Computed values

Formula & Space group & System & Theory & K0 [GPa] \\
\hline
Ti3MoSi4C8 & R3m, #160 & - & PET-OMat-S (machine-learned potential) & 180 \\
Li2ThBi2 & P-3m1, #164 & - & r²SCAN & 39 \\
HfCdMg2 & P4/mmm, #123 & - & GGA-PBEsol & 71 \\
CaPt3Si2 & P6/mmm, #191 & on the lattice of CaNi3Si2 & SevenNet-l3i5 (machine-learned potential) & 344 \\